DFT results

Calculations on Zr6NbIn (space group #200) with r2SCAN yield a second-order elastic constant C11 of 151 GPa, a second-order elastic constant C12 of 76.0 GPa and a second-order elastic constant C44 of 29.4 GPa. Calculations on CoNi3 (space group #59) with r2SCAN yield a second-order elastic constant C11 of 405 GPa, a second-order elastic constant C12 of 124 GPa, a second-order elastic constant C13 of 134 GPa, a second-order elastic constant C22 of 377 GPa, a second-order elastic constant C23 of 176 GPa and a second-order elastic constant C33 of 353 GPa.